Simulation summary

[r2SCAN with HSE06 band edges] MgPd contact on BP(001) (remark: this method failed its lab check): electron barrier = 1.26 eV, hole barrier = 0.69 eV
[r2SCAN+rVV10] Nb₂O₅(100) (B-type pentoxide type)/Mo(110) interface: spacing = 1.39 Å
[r2SCAN+rVV10] P63/mmc C(0001) on P3121 AlPO4(0001) (remark: this method failed a lab check: work of separation): work of separation = 0.23 J/m²
[r2SCAN+rVV10] P213 RhSi(100) on Aea2 Si2CN4(100) (remark: this method failed a lab check: work of separation): work of separation = 1.39 J/m²
[r2SCAN+rVV10 with HSE06 band edges] Mg₂V₂O₇(001) (P1̄) contacted by Hf(0001) (P6₃/mmc) (remark: this method failed a lab check: a barrier's change between two metals on one substrate): electron barrier = 0.34 eV, hole barrier = 3.88 eV
[r²SCAN] crystalline TaN/amorphous ZrO₂ gate stack, interfacial oxygen 4.5 nm⁻² (remark: a learned potential made the glass; this method failed its lab check): effective work function = 4.742 eV
[r2SCAN+rVV10] HfN(100) (Fm3̄m) on top of ZrO₂(100) (Pca2₁): shortest distance across = 2.05 Å, interface dipole = -1.75 eV
[r2SCAN+rVV10 with HSE06 band edges] P-3m1 SrZn2P2(0001) on Fm-3m Mg2Ge(111): valence offset (film less substrate) = -0.50 eV, conduction offset (film less substrate) = 0.52 eV
[a dielectric-dependent hybrid + spin-orbit coupling] SrₓPb₁₋ₓZrO₃ (x = 0.5)/BaZrₓSn₁₋ₓO₃ (x = 0.5) heterostructure, strained to Sr₀.₅Pb₀.₅ZrO₃ (001) (remark: this method failed a lab check: barrier for electrons): electron barrier from the first layer into the second = 1.045 eV
[HSE06 + spin-orbit coupling] InₓGa₁₋ₓN (x = 0.1875)/GaN heterostructure, strained to In₀.₃₇₅Al₀.₆₂₅N (101̄0) (remark: this method failed a lab check: barrier for holes): hole barrier from the first layer into the second = 0.049 eV
[r2SCAN+rVV10 with HSE06 band edges] GaSb(110) (F4̄3m)/CuInTe₂(110) (I4̄2d) stack: valence offset (film less substrate) = 0.36 eV
[r²SCAN] crystalline ReRu on amorphous HfO2 with 7 O/nm² between them (remark: a learned potential made the glass; this method failed its lab check): effective work function = 5.165 eV
[r2SCAN+rVV10] Cm ScAl3N4(010) on P63/mmc Ru(10-11) (remark: an idealized interface; this method failed its lab check): inverse interface capacitance with frozen ions = -1.4 m²/F, added equivalent oxide thickness with frozen ions = -0.5 Å
[r2SCAN+rVV10 with HSE06 band edges] WS₂(0001) (P6₃/mmc) contacted by Cu₃Al(021) (Pmmn) (remark: this method failed a lab check: a barrier's change between two metals on one substrate): electron barrier = 0.64 eV, hole barrier = 0.87 eV
[r2SCAN with HSE06 band edges] crystalline MoRe/amorphous ZrO₂ gate stack, interfacial oxygen 7 nm⁻² (remark: a learned potential made the glass; doubtful): hole barrier = 3.356 eV
[r2SCAN+rVV10] P-3m1 Pr2O2Se(01-11) on I41/a CaZnF4(101): work of separation = 1.00 J/m², shortest distance across = 1.89 Å, interface dipole = -0.37 eV
[r²SCAN] amorphous P₀.₉Ta₀.₁O₂.₅ on top of InP (remark: a learned potential made the glass; this method failed its lab check): insulator density = 2.256 g/cm³, insulator's optical permittivity = 2.080
[r2SCAN with HSE06 band edges] TiZn2 on GaP(001) (remark: this method failed its lab check): electron barrier = 1.16 eV, hole barrier = 1.07 eV
[r2SCAN with HSE06 band edges] crystalline Ta/amorphous Al₂O₃ gate stack, interfacial oxygen 7 nm⁻² (remark: a learned potential made the glass; doubtful): hole barrier = 4.325 eV
[r2SCAN+rVV10] MnTe(101̄2) (P6₃/mmc) on top of CsO(011) (Immm): work of separation = 0.31 J/m², shortest distance across = 3.92 Å, interface dipole = 2.11 eV
[r2SCAN with HSE06 band edges] RhTe₂ contact on 6H-SiC(0001̄) (remark: this method failed its lab check): electron barrier = 0.80 eV, hole barrier = 2.11 eV
[r2SCAN+rVV10] MgAg(100) (Pm3̄m) on top of CaS(100) (Fm3̄m): shortest distance across = 2.64 Å, interface dipole = 1.24 eV
[r2SCAN+rVV10] KBr(001) (rock salt type)/Ni(111) interface (remark: this method failed a lab check: a work of adhesion's change between two substrates): work of separation = 0.49 J/m², work of adhesion (at most twice the metal's surface energy) = 0.49 J/m², contact angle = 143 degrees
[r2SCAN+rVV10] Ta-terminated Ta₂N(101̄1) (ε-Fe2N type)/Cu(001) interface: work of separation = 4.11 J/m², work of adhesion (at most twice the metal's surface energy) = 4.04 J/m², contact angle = 0 degrees, spacing = 1.12 Å